Calculated properties

Formula	Symmetry	System	Theory	Remark	Result
Li2ReI6	P-31m	-	rVV10	not the ground state	stiffness matrix element C44 3.92 GPa; maximum site-projected spin moment 2.173 Bohr magnetons; Poisson's ratio (Hill) 0.292
trigonal Ge4Sn2STe5	P3m1	-	MACE-MPA-0 (machine-learned potential)	-	stiffness matrix element C44 12.01 GPa; Poisson's ratio (Hill) 0.308; aggregate compressional wave velocity VP 2.821 km s⁻¹; S-wave velocity of the polycrystalline material 1.485 km s⁻¹; ΘD (elastic) 161.2 K
tetragonal Lu2Pd3ZnSi4	P-4m2	-	HSE06	-	stiffness matrix element C44 52.92 GPa; Poisson's ratio (Hill) 0.352; aggregate compressional wave velocity VP 4.765 km s⁻¹; S-wave velocity of the polycrystalline material 2.275 km s⁻¹; ΘD (elastic) 298.4 K
rhombohedral Mg4Au3In	R-3m	-	PET-OMAD-S (machine-learned potential)	-	stiffness matrix element C44 18.40 GPa; Poisson's ratio (Hill) 0.364; aggregate compressional wave velocity VP 3.346 km s⁻¹; S-wave velocity of the polycrystalline material 1.548 km s⁻¹; ΘD (elastic) 197.2 K
ZnY2GeN4	I-42m	-	SevenNet-0 (machine-learned potential)	-	stiffness matrix element C44 40.70 GPa; Poisson's ratio (Hill) 0.368; aggregate compressional wave velocity VP 5.535 km s⁻¹; S-wave velocity of the polycrystalline material 2.529 km s⁻¹; ΘD (elastic) 342.1 K
tetragonal Co6SiSb	P4/mmm	-	MACE-MPA-0 (machine-learned potential)	-	stiffness matrix element C44 97.83 GPa; Poisson's ratio (Hill) 0.338; aggregate compressional wave velocity VP 5.462 km s⁻¹; S-wave velocity of the polycrystalline material 2.699 km s⁻¹; ΘD (elastic) 397.9 K
tetragonal HfCu2Zn	P4/mmm	-	MACE-MPA-0 (machine-learned potential)	-	stiffness matrix element C44 58.62 GPa; Poisson's ratio (Hill) 0.355; aggregate compressional wave velocity VP 3.557 km s⁻¹; S-wave velocity of the polycrystalline material 1.684 km s⁻¹; ΘD (elastic) 228.1 K
Lu3RhO	R-3c	-	PET-OMat-S (machine-learned potential)	-	stiffness matrix element C44 46.51 GPa; Poisson's ratio (Hill) 0.319; aggregate compressional wave velocity VP 3.724 km s⁻¹; S-wave velocity of the polycrystalline material 1.920 km s⁻¹; ΘD (elastic) 240.7 K
trigonal Mg2Y3Sn	P-3m1	-	SevenNet-l3i5 (machine-learned potential)	-	stiffness matrix element C44 14.82 GPa; Poisson's ratio (Hill) 0.334; aggregate compressional wave velocity VP 3.997 km s⁻¹; S-wave velocity of the polycrystalline material 1.995 km s⁻¹; ΘD (elastic) 222.8 K
trigonal MgBeZn2Te4	P3m1	-	PET-MAD-S 1.6 (machine-learned potential)	-	stiffness matrix element C44 16.91 GPa; Poisson's ratio (Hill) 0.290; aggregate compressional wave velocity VP 3.852 km s⁻¹; S-wave velocity of the polycrystalline material 2.095 km s⁻¹; ΘD (elastic) 228.4 K
rhombohedral lutetium scandium oxide	R3c	-	PBEsol	-	stiffness matrix element C44 80.86 GPa; max. Γ phonon freq. (computed cell) 632.2 1/cm; Poisson's ratio (Hill) 0.298; aggregate compressional wave velocity VP 6.150 km s⁻¹; S-wave velocity of the polycrystalline material 3.298 km s⁻¹; ΘD (elastic) 474.2 K
Cd3ZnS3Te	P3m1	-	Stillinger-Weber (force field)	-	stiffness matrix element C44 28.70 GPa; Poisson's ratio (Hill) 0.295; aggregate compressional wave velocity VP 4.714 km s⁻¹; S-wave velocity of the polycrystalline material 2.542 km s⁻¹; ΘD (elastic) 287.6 K
tetragonal NiPdSi	P4/nmm	-	SevenNet-0 (machine-learned potential)	-	stiffness matrix element C44 24.25 GPa; Poisson's ratio (Hill) 0.416; aggregate compressional wave velocity VP 5.325 km s⁻¹; S-wave velocity of the polycrystalline material 2.023 km s⁻¹; ΘD (elastic) 290.7 K
ZnAl4Sb4Te	R3m	-	PET-OMAD-S (machine-learned potential)	-	stiffness matrix element C44 24.84 GPa; Poisson's ratio (Hill) 0.251; aggregate compressional wave velocity VP 4.314 km s⁻¹; S-wave velocity of the polycrystalline material 2.486 km s⁻¹; ΘD (elastic) 267.7 K
trigonal GaIn3N3As	P3m1	-	PET-MAD-S 1.6 (machine-learned potential)	-	stiffness matrix element C44 33.63 GPa; Poisson's ratio (Hill) 0.353; aggregate compressional wave velocity VP 4.903 km s⁻¹; S-wave velocity of the polycrystalline material 2.335 km s⁻¹; ΘD (elastic) 304.2 K
trigonal InAl5As4Sb2	P3m1	-	SOGGA	-	stiffness matrix element C44 23.31 GPa; Poisson's ratio (Hill) 0.306; estimated Vickers hardness (empirical correlation) 4.165 GPa; aggregate compressional wave velocity VP 4.789 km s⁻¹; S-wave velocity of the polycrystalline material 2.532 km s⁻¹; ΘD (elastic) 286.3 K
tetragonal NaGaGeO4	I-4	-	MACE-MPA-0 (machine-learned potential)	-	stiffness matrix element C44 32.64 GPa; Poisson's ratio (Hill) 0.278; aggregate compressional wave velocity VP 4.728 km s⁻¹; S-wave velocity of the polycrystalline material 2.623 km s⁻¹; ΘD (elastic) 351.9 K
tetragonal La2CuIrAs2O2	P-4m2	-	MACE-MPA-0 (machine-learned potential)	-	stiffness matrix element C44 31.67 GPa; Poisson's ratio (Hill) 0.338; aggregate compressional wave velocity VP 4.019 km s⁻¹; S-wave velocity of the polycrystalline material 1.987 km s⁻¹; ΘD (elastic) 253.2 K
rhombohedral Sc4RuPd2Zn	R-3m	-	MACE-MPA-0 (machine-learned potential)	-	stiffness matrix element C44 38.68 GPa; Poisson's ratio (Hill) 0.319; aggregate compressional wave velocity VP 4.773 km s⁻¹; S-wave velocity of the polycrystalline material 2.460 km s⁻¹; ΘD (elastic) 314.0 K
tetragonal Ti2WFe3	P4/mmm	-	MACE-MPA-0 (machine-learned potential)	-	stiffness matrix element C44 96.35 GPa; Poisson's ratio (Hill) 0.306; aggregate compressional wave velocity VP 5.495 km s⁻¹; S-wave velocity of the polycrystalline material 2.906 km s⁻¹; ΘD (elastic) 410.4 K
PoPBr	P3m1	-	PET-MAD-S 1.6+D3(BJ) (machine-learned potential)	-	stiffness matrix element C44 14.04 GPa; Poisson's ratio (Hill) 0.228; aggregate compressional wave velocity VP 2.662 km s⁻¹; S-wave velocity of the polycrystalline material 1.580 km s⁻¹; ΘD (elastic) 169.8 K
trigonal Ag2C2N2TeSe	P3m1	-	MACE-MPA-0 (machine-learned potential)	-	stiffness matrix element C44 4.72 GPa; Poisson's ratio (Hill) 0.397; aggregate compressional wave velocity VP 2.991 km s⁻¹; S-wave velocity of the polycrystalline material 1.237 km s⁻¹; ΘD (elastic) 137.7 K
trigonal Rh3NiGa2	P-3m1	-	MACE-MPA-0 (machine-learned potential)	-	stiffness matrix element C44 55.05 GPa; Poisson's ratio (Hill) 0.369; aggregate compressional wave velocity VP 5.152 km s⁻¹; S-wave velocity of the polycrystalline material 2.349 km s⁻¹; ΘD (elastic) 330.9 K
Fe6ZnGe	P4/mmm	-	MACE-MPA-0 (machine-learned potential)	-	stiffness matrix element C44 107.2 GPa; Poisson's ratio (Hill) 0.347; aggregate compressional wave velocity VP 5.429 km s⁻¹; S-wave velocity of the polycrystalline material 2.628 km s⁻¹; ΘD (elastic) 382.4 K
RbKSc2P2O	I4mm	-	SevenNet-l3i5 (machine-learned potential)	-	stiffness matrix element C44 11.67 GPa; Poisson's ratio (Hill) 0.191; aggregate compressional wave velocity VP 4.268 km s⁻¹; S-wave velocity of the polycrystalline material 2.637 km s⁻¹; ΘD (elastic) 302.7 K
rhombohedral Ga6AsP5	R3	-	PET-OMAD-S (machine-learned potential)	-	stiffness matrix element C44 35.84 GPa; Poisson's ratio (Hill) 0.262; estimated Vickers hardness (empirical correlation) 6.532 GPa; aggregate compressional wave velocity VP 5.533 km s⁻¹; S-wave velocity of the polycrystalline material 3.144 km s⁻¹; ΘD (elastic) 380.2 K
tetragonal BaAuZn2Si	I4mm	-	MACE-MPA-0 (machine-learned potential)	-	stiffness matrix element C44 37.29 GPa; Poisson's ratio (Hill) 0.321; aggregate compressional wave velocity VP 3.598 km s⁻¹; S-wave velocity of the polycrystalline material 1.846 km s⁻¹; ΘD (elastic) 219.7 K
hexagonal Hf4RuAlC2	P-6m2	-	PET-OMat-S (machine-learned potential)	-	stiffness matrix element C44 69.52 GPa; Poisson's ratio (Hill) 0.268; aggregate compressional wave velocity VP 4.843 km s⁻¹; S-wave velocity of the polycrystalline material 2.725 km s⁻¹; ΘD (elastic) 358.1 K
InAl5As3Sb3	P3m1	-	MACE-MPA-0 (machine-learned potential)	-	stiffness matrix element C44 22.60 GPa; Poisson's ratio (Hill) 0.303; estimated Vickers hardness (empirical correlation) 3.886 GPa; aggregate compressional wave velocity VP 4.641 km s⁻¹; S-wave velocity of the polycrystalline material 2.468 km s⁻¹; ΘD (elastic) 272.0 K
rhombohedral Ca2MnCl6	R-3	-	rev-vdW-DF2	-	stiffness matrix element C44 5.94 GPa; maximum site-projected spin moment 4.430 Bohr magnetons; Poisson's ratio (Hill) 0.270
tetragonal Ta3Au2	I4/mmm	-	EAM (force field)	doubtful: it relaxed to a cell whose proportions differ from the given one's by over 8%	stiffness matrix element C44 65.05 GPa; Poisson's ratio (Hill) 0.375; aggregate compressional wave velocity VP 3.564 km s⁻¹; S-wave velocity of the polycrystalline material 1.595 km s⁻¹; ΘD (elastic) 203.5 K
SnSe2	R-3m	on the lattice of ZrSe2	rev-vdW-DF2	-	stiffness matrix element C44 5.66 GPa; Poisson's ratio (Hill) 0.290